crystal  symmetry  case  functional  result
tetragonal Mg₂YCP  P4mm  -  DFT-PBEsol  atomic volume 17.7 Å³/atom
rhombohedral NiAgCu₄Al₂ intermetallic  R3m  +1.6% axial strain along [11-20] at fixed cross-section  EAM (force field)  E(ε) − E(0) 1.745 meV/atom; uniaxial tensile stress (negative in compression) 2.462 GPa